DFT results

Formula, Space group, Theory, Remark, Mixing energy relative to Lu2AgCuS4 and Lu2AgLiS4 in the Pm structure [meV per atom]
CuLiAg2Lu4S8, "Cm, No. 8", DFT (PBE), doubtful: it includes the strain energy of another functional's geometry, 3.174